- GdAg2 (I4/mmm): DFT (r2SCAN) average vacancy-set energy 1.32 eV
- stannite Cu2ZnGeS4 (I-42m): DFT (r2SCAN) ΔE for the lowest-energy site swap of two unlike atoms 0.20 eV
- C14 ScRu2: r2SCAN+rVV10 elastic shear modulus 55 GPa, Young's modulus 152 GPa
- Be2SnGeP4 (I-4), Rh on Sn's site: r2SCAN, against HSE06's band edges donor depth below Ec 1.12 eV, defect acceptor level above the valence band edge 1.07 eV, ionization energy of the deepest defect level, measured from the nearer band edge 0.55 eV
- Sc3GeC (Pm-3m), (210) face: DFT (r2SCAN) surface energy 1.7 J m-2
- La8Pt17Sb14 (I4cm), (101) surface: DFT (r2SCAN) (remark: on the PtSb side of (101), S next to La, H to Pt) energy barrier for H2S dissociation from the molecularly adsorbed state (r²SCAN) 0.00 eV, transition-state (TS) energy for H2S splitting at the r2SCAN level -0.838 eV
- ScCo2B2 (I4/mmm): DFT (r2SCAN) mean atomic volume 10 Å³ per atom
- Ni2PtGa (P4/mmm), (212) face: DFT (r2SCAN) electron work function 4.7 eV
- Y5Zr3N8 (R-3m), interstitial H: DFT (LDA) E_bind (single H interstitial) -0.68 eV, relaxation volume Ω_rel of an interstitial hydrogen atom 3.1 Å^3, change in total magnetization of the cell upon insertion of one H atom 0.00 μB
- Sr2Cu2CoO2S2 (I4/mmm): DFT (r2SCAN) calculated bandgap 1.4 eV
- Ba8Ta7O24 (P3m1): DFT (r2SCAN) elastic shear modulus 62 GPa, Young's modulus 160 GPa
- TiSnO4 (P-421m): DFT (r2SCAN) calculated direct band gap 2.46 eV